Task: estimate the DFT (r2SCAN) result for trigonal Ca1 Ge1 Ir1 O6 (#149).
Answer: volume 12 Å³ per atom

Task: estimate the r2SCAN+U result for triclinic Co5 Na2 O10 (#1).
Answer: volume 11 Å³ per atom

Task: estimate the r2SCAN+rVV10 result for SrCaSb (I4/mmm).
Answer: volume 34 Å³ per atom

Task: estimate the r2SCAN+rVV10 result for tetragonal Al2 Sr1 Te4 (#97).
Answer: volume 33 Å³ per atom